DFT results

We ran B2GP-PLYP-D3(BJ)//ωB97X-D3(BJ) on the gas-phase dissociative ionization e⁻ + InMe(OiPr) → InMe + OiPr⁺ (rearranged) + 2 e⁻ (remark: not checked against measurements) and found that its thermochemical threshold E_th(0 K) is 7.55 eV.
We ran r²SCAN-D4//ωB97X-D3(BJ) on the gas-phase ion-pair dissociation e⁻ + FeH(CO)3 → Fe(CO)3⁺ + H⁻ + e⁻ (remark: not checked against measurements) and found that its thermochemical threshold E_th(0 K) is 9.75 eV.
When the gas-phase ion-pair dissociation e⁻ + YBr2(NH2) → YBr(NH2)⁺ + Br⁻ + e⁻ is calculated with PBE0-D3(BJ)//ωB97X-D3(BJ) (remark: not checked against measurements), the thermochemical threshold E_th(0 K) is 7.42 eV.
When the gas-phase dissociative ionization e⁻ + TeH(OMe) → Te(OMe)⁺ + H + 2 e⁻ is calculated with ωB97M-V//ωB97X-D3(BJ) (remark: not checked against measurements), the thermochemical threshold E_th(0 K) is 10.94 eV.
We ran r²SCAN-D4//ωB97X-D3(BJ) on the gas-phase dissociative ionization e⁻ + Pd(CO)3 → Pd(CO)2 + CO⁺ + 2 e⁻ (remark: not checked against measurements) and found that its thermochemical threshold E_th(0 K) is 14.79 eV.
When the gas-phase ion-pair dissociation e⁻ + Mo(CF3)Cl5 → Mo(CF3)Cl4⁺ (rearranged) + Cl⁻ + e⁻ is calculated with B2GP-PLYP-D3(BJ)//ωB97X-D3(BJ) (remark: not checked against measurements), the thermochemical threshold E_th(0 K) is 6.79 eV.
When the gas-phase dissociative electron attachment e⁻ + SiF2(OH) → SiF2⁻ + OH is calculated with ωB97M-V//ωB97X-D3(BJ) (remark: not checked against measurements), the thermochemical threshold E_th(0 K) is 2.99 eV.
We ran r²SCAN-D4//ωB97X-D3(BJ) on the gas-phase ion-pair formation e⁻ + Re(O)Me → ReMe⁺ + O⁻ + e⁻ (remark: not checked against measurements; includes a large, rough spin-orbit shift) and found that its thermochemical threshold E_th(0 K) is 12.27 eV.
When the gas-phase dissociative electron attachment e⁻ + ZnFCl → ZnF + Cl⁻ is calculated with CCSD(T)//ωB97X-D3(BJ) (remark: not checked against measurements), the thermochemical threshold E_th(0 K) is 0.92 eV.
When the gas-phase dissociative electron attachment e⁻ + B(allyl)Me2 → BMe2 + allyl⁻ is calculated with r²SCAN-D4//ωB97X-D3(BJ) (remark: not checked against measurements), the thermochemical threshold E_th(0 K) is 2.98 eV.
We ran PBE0-D3(BJ)//ωB97X-D3(BJ) on the gas-phase dissociative electron attachment e⁻ + AlMe2(nBu) → AlMe2⁻ + nBu (remark: not checked against measurements) and found that its thermochemical threshold E_th(0 K) is 2.42 eV.
When the gas-phase ion-pair dissociation e⁻ + NClBr2 → NBr2⁺ + Cl⁻ + e⁻ is calculated with r²SCAN-D4//ωB97X-D3(BJ) (remark: not checked against measurements), the thermochemical threshold E_th(0 K) is 7.43 eV.
We ran B2GP-PLYP-D3(BJ)//ωB97X-D3(BJ) on the gas-phase dissociative electron attachment e⁻ + CFBr3 → CBr3 + F⁻ (remark: not checked against measurements) and found that its thermochemical threshold E_th(0 K) is 0.97 eV.
When the gas-phase dissociative ionization e⁻ + Ru(CO)3(NH3) → Ru(CO)2(NH3)⁺ + CO + 2 e⁻ is calculated with r²SCAN-D4//ωB97X-D3(BJ) (remark: not checked against measurements), the thermochemical threshold E_th(0 K) is 8.67 eV.
When the gas-phase dissociative ionization e⁻ + Co(allyl)(CO) → Co(CO)⁺ + allyl + 2 e⁻ is calculated with PBE0-D3(BJ)//ωB97X-D3(BJ) (remark: not checked against measurements), the thermochemical threshold E_th(0 K) is 9.47 eV.
When the gas-phase dissociative ionization e⁻ + Ta(O)Me2 → Ta(O)Me + CH3⁺ + 2 e⁻ is calculated with PBE0-D3(BJ)//ωB97X-D3(BJ) (remark: not checked against measurements), the thermochemical threshold E_th(0 K) is 13.35 eV.
We ran r²SCAN-D4//ωB97X-D3(BJ) on the gas-phase dissociative electron attachment e⁻ + MoCpCl2 → MoCl2⁻ + Cp (remark: not checked against measurements) and found that its thermochemical threshold E_th(0 K) is 1.33 eV.
We ran ωB97M-V//ωB97X-D3(BJ) on the gas-phase dissociative ionization e⁻ + SbOBr → SbBr + O⁺ + 2 e⁻ (remark: not checked against measurements) and found that its thermochemical threshold E_th(0 K) is 18.06 eV.
We ran CCSD(T)//ωB97X-D3(BJ) on the gas-phase dissociative electron attachment e⁻ + Co(acac) → Co⁻ + acac (acac: acetylacetonato) (remark: not checked against measurements) and found that its thermochemical threshold E_th(0 K) is 3.03 eV.
When the gas-phase dissociative electron attachment e⁻ + CpH → C5H5⁻ (SMILES [C]1=CCC=C1) + H (parent molecule: cyclopentadiene) is calculated with CCSD(T)//ωB97X-D3(BJ) (remark: not checked against measurements), the thermochemical threshold E_th(0 K) is 3.78 eV.
When the gas-phase ion-pair formation e⁻ + GeHMeCl2 → GeHMeCl⁺ + Cl⁻ + e⁻ is calculated with PBE0-D3(BJ)//ωB97X-D3(BJ) (remark: not checked against measurements), the thermochemical threshold E_th(0 K) is 8.04 eV.
We ran CCSD(T)//ωB97X-D3(BJ) on the gas-phase ion-pair formation e⁻ + AlMe(NCO) → Al(NCO)⁺ + CH3⁻ + e⁻ (remark: not checked against measurements) and found that its thermochemical threshold E_th(0 K) is 10.56 eV.
We ran B2GP-PLYP-D3(BJ)//ωB97X-D3(BJ) on the gas-phase dissociative ionization e⁻ + Mo(NtBu)Br → MoBr + NtBu⁺ (rearranged) + 2 e⁻ (remark: not checked against measurements) and found that its thermochemical threshold E_th(0 K) is 10.89 eV.
We ran PBE0-D3(BJ)//ωB97X-D3(BJ) on the EI fragmentation pathway ZrF + e⁻ → Zr⁺ + F + 2e⁻ (gas phase) (remark: not checked against measurements; a ground state's spin is unsure; an atom's spin-orbit lowering may be too small) and found that its thermochemical threshold E_th(0 K) is 12.60 eV.
When the gas-phase dissociative ionization e⁻ + HfCl3(NCO) → HfCl2(NCO)⁺ + Cl + 2 e⁻ is calculated with PBE0-D3(BJ)//ωB97X-D3(BJ) (remark: not checked against measurements), the thermochemical threshold E_th(0 K) is 12.76 eV.
When the gas-phase dissociative electron attachment e⁻ + 2-C5F8 → CF3CFCCCF3⁻ + F (parent molecule: octafluoro-2-pentyne) is calculated with PBE0-D3(BJ)//ωB97X-D3(BJ) (remark: not checked against measurements), the thermochemical threshold E_th(0 K) is 1.46 eV.
When the gas-phase dissociative ionization e⁻ + SiF2(NMe2) → SiF(NMe2)⁺ + F + 2 e⁻ is calculated with ωB97M-V//ωB97X-D3(BJ) (remark: not checked against measurements), the thermochemical threshold E_th(0 K) is 13.27 eV.
We ran ωB97M-V//ωB97X-D3(BJ) on the gas-phase dissociative ionization e⁻ + Pd(hfac)2 → Pd(hfac)⁺ + hfac + 2 e⁻ (hfac: hexafluoroacetylacetonato) (remark: not checked against measurements) and found that its thermochemical threshold E_th(0 K) is 12.22 eV.
When the gas-phase dissociative electron attachment e⁻ + RhCp(C2Me2)(CO) → RhCp(C2Me2)⁻ + CO (C2Me2: 2-butyne) is calculated with r²SCAN-D4//ωB97X-D3(BJ) (remark: not checked against measurements), the thermochemical threshold E_th(0 K) is 0.90 eV.
We ran B2GP-PLYP-D3(BJ)//ωB97X-D3(BJ) on dissociative electron capture by gaseous ZrCl4(NH3) to give ZrCl3(NH3) + Cl⁻ (remark: not checked against measurements) and found that its thermochemical threshold E_th(0 K) is 1.33 eV.
When the gas-phase dissociative electron attachment e⁻ + ZrCp(OH)3 → ZrCp(OH)2 + OH⁻ is calculated with B2GP-PLYP-D3(BJ)//ωB97X-D3(BJ) (remark: not checked against measurements), the thermochemical threshold E_th(0 K) is 3.32 eV.
When dissociative electron capture by gaseous C2HF5 to give C2F5 + H⁻ (parent molecule: pentafluoroethane) is calculated with CCSD(T)//ωB97X-D3(BJ) (remark: not checked against measurements), the thermochemical threshold E_th(0 K) is 3.69 eV.